DFT results

According to r²SCAN+rVV10, the reaction O-MoOCl3* + H2O → O-MoCl3(OH)2* (addition across a double bond; following O-H* + MoOCl4 → O-MoOCl3* + HCl; the grafted Mo is bonded to one O of the surface) on α-cristobalite SiO2(101) with single silanols (one OH per surface Si) at 4.9 per nm² (1.63 nm² supercell) has a ZPE correction to the activation barrier, relative to the adsorbed state of -0.12 eV, a ZPE(TS) − ZPE(separated reactants) of 0.00 eV, a ZPE contribution to the adsorption energy of the precursor state before reaction of 0.13 eV and a change in zero-point energy from the separated reactants to the product of 0.07 eV.
According to TASK, an O vacancy with added F near the interface of Al2O3 on Si(001) (0.2 Å into the amorphous Al2O3 from interface 1, the upper (001) face of Si against Al2O3) (remark: one site in one model; the same calculation in HSE06 missed its lab check) has a (+1/-1) charge transition level above the Si VBM of 0.60 eV.
According to scalar-relativistic PBE0, an isolated neutral Cl–Kr atom pair (lowest electronic state found, relative to the separated-atom limit) (remark: not checked against measurements) has an interatomic potential at 0.2 Å of 11268.5 eV, an interatomic potential at 0.25 Å of 6903.5 eV, an interatomic potential at 0.3 Å of 4492.5 eV, an interatomic potential at 0.35 Å of 3093.0 eV, an interatomic potential at 0.4 Å of 2231.8 eV and an interatomic potential at 0.45 Å of 1642.2 eV.
At the ωB97M-V/SMD//B3LYP-D4 level, the wet-chemical oxidation of the Ge-Ge bond in a GeH2(GeH3)-GeH3 cluster representing germanium by aqueous HO2⁻ (single-step oxidation in 1 M etchant, 3 extra water molecules treated explicitly) (remark: this method missed its lab check; the change with temperature is unreliable; probably too high, as this functional overestimates saddles with a long O-O bond; ωB97M-V's barriers for Ge and SiGe are far above those from measured etch rates) shows a free energy of activation ΔG_act (80 °C, max. rise from reactants or any prior minimum) of 130.1 kJ/mol and a common logarithm of the transition-state theory (TST) rate per bond per second in 1 molar etchant at 80 °C of -6.4.
At the ωB97X-D3(BJ) level, gaseous GaCl3(py)⁻ (doublet, anion of: trichloro(pyridine)gallium) shows a distance from the gallium centre to a ligand chlorine atom of 2.199 angstrom, a gallium–nitrogen distance of 1.904 angstrom, a narrowest Cl–Ga–Cl angle of 109 degrees, a largest Cl–Ga–Cl bond angle of 111 degrees, a Cl-Ga-N bond angle (min.) of 108 degrees and a widest Cl–Ga–N angle of 111 degrees.
According to PBEsol + a Boltzmann size-effect model, Cu2As (P4/nmm) (no grain boundaries, completely diffuse surface scattering, orientation average) (remark: not checked against measurements; its bulk resistivity comes from a calculation that missed its lab check) has a ρ(295 K) of a square wire, w = h = 5 nm of 32.9 μΩ-cm, a ρ(295 K) of a square wire, w = h = 10 nm of 22.7 μΩ-cm, a ρ(295 K) of a square wire, w = h = 20 nm of 17.6 μΩ-cm and a ρ(295 K) of a square wire, w = h = 50 nm of 14.7 μΩ-cm.
According to r²SCAN + T-matrix and Boltzmann transport, an In atom occupying a Si lattice site (In_{Si}) in β-silicon nitride (P63/m) (defect charge -3, off-center In resembling an interstitial next to a vacancy, scattering by free carriers excluded, 1e20 defects per cm³, mean over crystal directions) (remark: this method missed its lab check on dopants that give free carriers; the defect's scattering is probably a little low; this method makes the pure crystal's conductivity far too high) has a κph at T = 200 K of 78.5 W/m-K, a κph at T = 400 K of 49.4 W/m-K and a κph at T = 600 K of 38.0 W/m-K.
At the r²SCAN level, V3PN (Cmcm) (remark: not checked against measurements) shows a ρ₀λ product along a (constant mean free path approximation) of 9.88 ×10⁻¹⁶ Ω m², a ρ₀λ product along b (constant mean free path approximation) of 17.4 ×10⁻¹⁶ Ω m², a ρλ along the c axis at constant λ of 9.85 ×10⁻¹⁶ Ω m² and a (ρ₀λ)_avg, average over transport directions, constant mean free path of 11.5 ×10⁻¹⁶ Ω m².
According to optB86b-vdW, a parallel bilayer of MoSi2N4 in AbBcBbA BcCaCcB stacking (sites lettered from the bottom, anions in capitals) (remark: not checked against measurements) has a VBM relative to the vacuum level above of -5.392 eV and a CBM vs. vacuum (top surface) of -3.790 eV.
According to CCSD(T)//ωB97X-D3(BJ), gaseous GeS2 (name: germanium disulfide) (remark: not checked against measurements) has an ionization energy (adiabatic) of 9.99 eV, a VEA of 0.62 eV, an adiabatic electron affinity Eea of 1.96 eV and a negative-ion vertical detachment energy of 2.76 eV.
According to r²SCAN ΔSCF, an O atom (neighbours Ga at 1.90 Å (which has 3 O), In at 2.21 Å (5 O), In at 2.35 Å (6 O), In at 2.41 Å (6 O); 2.64 Å from the defect) at interstitial H (charge -1; as H on metal; nearest metals Ga at 1.6 Å, Ga at 2.1 Å, Zn at 2.9 Å, Ga at 3.2 Å and Ga at 3.2 Å) in amorphous In-Ga-Zn oxide (In:Ga:Zn = 2:1:2) (remark: not checked against measurements; a learned potential made the glass; usually not the lowest form at this charge; without the cell's charged background, about 0.2 eV higher per unit of positive charge) has an EB(O 1s) − ⟨EB(O 1s, defect-free film)⟩ of -0.14 eV.
According to HSE, a Hf vacancy defect (Vac_{Hf}) in monoclinic hafnia (P21/c) (net magnetization 0 μB (q = -2), 1 μB (q = -3), metastable geometry for q = -3) (remark: one charge is never the lowest (negative U); one vibration describes it poorly; such values missed their lab check) has an effective phonon frequency ħΩ for charge state -2 in the -2/-3 configuration coordinate diagram of 72 meV, a HR factor, q = -3, starting at the q = -2 geometry of 120 and an effective phonon frequency ħΩ for charge state -3 in the -2/-3 configuration coordinate diagram of 32 meV.
At the r²SCAN-D4//ωB97X-D3(BJ) level, the gas-phase dissociation SeMe(NCO) → SeMe + NCO (remark: not checked against measurements) shows a D_0 of 2.52 eV.
According to binary-encounter-Bethe (BEB) theory on Hartree-Fock orbitals with an ωB97M-V threshold, gaseous RhH2Cl (name: chlorodihydridorhodium) (remark: not checked against measurements; Hartree-Fock's electronic state may differ from DFT's; a species has a lower, rearranged form) has a peak electron-impact TICS of 9.73 Å² and a position of the maximum in the electron ionisation cross-section of 74 eV.
According to harmonic transition-state theory on optB88-vdW//rev-vdW-DF2, the reaction Al(N(CH3)2)(CH3)2* → Al(CH3)2* + N(CH3)2* on Mo(111) (remark: the same calculation in rev-vdW-DF2 missed its lab check on barriers; only an estimate, as no saddle converged) has a decadic logarithm of the forward rate coefficient in s⁻¹ at 200 °C of 8.0, a decadic logarithm of the forward rate coefficient in s⁻¹ at 300 °C of 8.9, a decadic logarithm of the forward rate coefficient in s⁻¹ at 400 °C of 9.6, a 300 °C reverse rate constant per site at unit coverages, log10(k/s⁻¹) of 9.9 and a log₁₀ of the surface reaction probability per collision from the gas phase at 300 °C of 0.0.
According to r²SCAN, a Zn atom (bonded to 4 O; 3.13 Å from the defect) at interstitial H (charge -1; as a hydroxyl; nearest metals Ga at 2.4 Å, Ga at 2.4 Å, In at 2.6 Å, In at 2.6 Å and Ga at 3.0 Å) in amorphous multicomponent oxide with In, Ga and Zn cations in a mole ratio of 1:3:2 (remark: such values missed their lab check; a learned potential made the glass; it may ionize in a larger cell; metals trap two of the electrons, and in HSE06 such forms are almost never as stable as charge +1) has a ⁶⁷Zn quadrupolar coupling constant C_Q of -29.5 MHz and an asymmetry parameter of the nuclear quadrupole interaction of 0.36.